First-principles data

r2SCAN ΔSCF on r2SCAN+rVV10 geometries run on clean Ru(0001), N atom (in NH2; bonded to 2 H, and to 2 Ru of the surface; one of 2 alike) of the adsorbed product of the step N2H4 → NH2* + NH2* (N2H4 dissociates at its N-N bond), adsorption density 0.99 nm⁻² (remark: not checked against measurements; the product may have lower forms) finished: core-level N 1s binding-energy shift (relative to N bonded to 2 H and N in gaseous N2H4, after adding the adsorbate-free surface's work function) = -2.91 eV, initial-state part of the N 1s shift (relative to N bonded to 2 H and N in gaseous N2H4, after adding the adsorbate-free surface's work function) = 1.39 eV, final-state (screening) part of the N 1s shift (relative to N bonded to 2 H and N in gaseous N2H4, after adding the adsorbate-free surface's work function) = -4.30 eV
HSE06 ΔSCF on r2SCAN+rVV10 geometries run on hydroxylated α-cristobalite SiO2(101) (single silanols, 4.9 OH/nm²), N atom (in a molecule with no bond to the surface; bonded to 2 C and Si; accepting an H bond from O) of intact adsorbed SiH3(NiPr2), adsorption density 0.61 nm⁻² (remark: not checked against measurements) finished: core-level N 1s binding-energy shift (relative to N bonded to 2 C and Si in gaseous SiH3(NiPr2)) = 0.49 eV
PBEsol ΔSCF on r2SCAN+rVV10 geometries run on clean (100) surface of silicon with p(2×2) ordering of buckled dimers, N atom (in C8H24N4Ta; bonded to 2 C and Ta, and to Si of the surface) of reacted Ta(NMe2)5 (split into C6H18N3Ta (on Si) and 2 × C2H6N (on Si)), adsorption density 0.85 nm⁻² (remark: not checked against measurements; other products may be lower) finished: core-level N 1s binding-energy shift (relative to N bonded to 2 C and Ta in gaseous Ta(NMe2)5, the mean over its unlike such atoms) = 1.11 eV
PBEsol ΔSCF on r2SCAN geometries run on wurtzite GaN in P63mc, Ga vacancy defect neighboring B at the Ga position, charge -3, atom: N with 1 B at 1.50 Å and 2 Ga at 1.90 Å, 1.5 Å from the defect (remark: such values missed their lab check) finished: core-level N 1s binding-energy shift (relative to the perfect crystal) = -2.18 eV
r2SCAN ΔSCF on r2SCAN+rVV10 geometries run on hydroxylated monoclinic HfO2(-111), with 2.3 terminal OH and 2.3 bridging OH per nm², N atom (bonded to N) of intact adsorbed N2O, coverage 0.76 per nm² (remark: not checked against measurements; less sure, as electrons probably drifted into a level that the hole pulls down) finished: core-level N 1s binding-energy shift (relative to N bonded to N in gaseous N2O) = -1.32 eV, final-state (screening) part of the N 1s shift (relative to N bonded to N in gaseous N2O) = -2.00 eV
PBEsol ΔSCF on r2SCAN geometries run on beta-Si3N4 in P63/m, Si vacancy defect neighboring Ge at the Si position, charge -2, on the N site with 3 Si at 1.73 Å, atom: N with 1 N at 1.49 Å, 1 Si at 1.76 Å and 1 Ge at 1.80 Å, part of the defect (remark: such values missed their lab check) finished: core-level N 1s binding-energy shift (relative to the mean over N's sites in the perfect crystal) = 0.19 eV
PBEsol ΔSCF on r2SCAN+rVV10 geometries run on bare AlN(10-10) surface, N atom (in C4H13N2Si; bonded to 2 C and Si, and to Al of the surface) of reacted SiH(NMe2)3 (split into C4H13N2Si (on Al and N) and C2H6N (on Al)), adsorption density 1.08 nm⁻² (remark: not checked against measurements; other products may be lower) finished: core-level N 1s binding-energy shift (relative to N bonded to 2 C and Si in gaseous SiH(NMe2)3) = 0.56 eV
HSE06 ΔSCF on r2SCAN+rVV10 geometries run on clean α-Al2O3(0001) slab, N atom (in C6H18N3Zr; bonded to 2 C and Zr, and to Al of the surface; one of 2 alike) of reacted ZrCp(NMe2)3 (split into C6H18N3Zr (on Al and O) and C5H5 (on Al)), adsorption density 0.73 nm⁻² (remark: not checked against measurements; other products may be lower) finished: core-level N 1s binding-energy shift (relative to N bonded to 2 C and Zr in gaseous ZrCp(NMe2)3) = 0.95 eV
RPBE ΔSCF on r2SCAN+rVV10 geometries run on bare CoSi2(111), ending in a Si-Co-Si trilayer, N atom (in C6H18N3Si; bonded to 2 C and Si, and to Si of the surface; one of 2 alike) of reacted SiH(NMe2)3 (split into C6H18N3Si (on Co and Si) and H (on Co)), coverage 0.91 per nm² (remark: not checked against measurements; other products may be lower) finished: core-level N 1s binding-energy shift (relative to N bonded to 2 C and Si in gaseous SiH(NMe2)3, after adding the adsorbate-free surface's work function) = 0.97 eV
PBEsol ΔSCF on r2SCAN+rVV10 geometries run on amorphous InGaZnO4 surface with OH at an areal density of 6.9 nm⁻², N atom (in H8NSi3; bonded to 3 Si) of reacted trisilylamine (split into H8NSi3 (on O) and H (on Ga)), adsorption density 0.86 nm⁻² (remark: not checked against measurements; one small patch, and a learned potential made the glass; the surface is metastable, as it has a lower form; other products may be lower) finished: core-level N 1s binding-energy shift (relative to N bonded to 3 Si in gaseous SiH3(NSi2H6)) = -1.26 eV